{"compound": "5-layer MoS2 stack with AbA CaC AbA BaB AcA stacking", "system": "site order: bottom to top, uppercase = anion", "method": "optB86b-vdW", "remark": "not checked against measurements; this method probably binds layers somewhat too strongly", "Eb per interface [meV/Å^2]": 25.25}
{"compound": "bilayer of GaSe-type Ga2SSe (S-Ga-Ga-Se from the bottom) on ZrS2 sliding from AbC AbbA to AbC BccB stacking", "system": "bottom-up stacking notation, uppercase anions, strained into a commensurate 1×1 cell", "method": "optB86b-vdW", "remark": "not checked against measurements; sensitive to the choice of valence shells", "interlayer binding energy (in AbC AbbA stacking) [meV/Å²]": 20.71, "sliding barrier per unit cell out of AbC AbbA stacking [meV per unit cell]": 24.40, "activation energy for interlayer sliding per unit area from AbC AbbA stacking [meV/Å^2]": 2.093, "ΔEs per unit cell, starting from AbC BccB stacking [meV per unit cell]": 6.57, "peak interlayer shear stress (out of AbC AbbA stacking) [MPa]": 433}
{"compound": "4L InSe (AbbA/CaaC/AccA/CaaC)", "system": "site order: bottom to top, uppercase = anion", "method": "rev-vdW-DF2", "remark": "not checked against measurements; sensitive to the choice of valence shells", "Eb per interface [meV/Å^2]": 15.62}
{"compound": "parallel bilayer of GaSe-type AlSe on GaSe sliding from AbbA BccB to AbbA CaaC stacking", "system": "bottom-up stacking notation, uppercase anions, strained into a commensurate 1×1 cell", "method": "rev-vdW-DF2", "remark": "not checked against measurements; sensitive to the choice of valence shells", "interlayer binding energy (in AbbA CaaC stacking) [meV/Å²]": 15.85, "sliding barrier (out of AbbA CaaC stacking) [meV per unit cell]": 14.12, "sliding barrier per area (out of AbbA CaaC stacking) [meV/Å²]": 1.148, "sliding barrier (out of AbbA BccB stacking) [meV per unit cell]": 13.57, "peak interlayer shear stress (out of AbbA CaaC stacking) [MPa]": 265}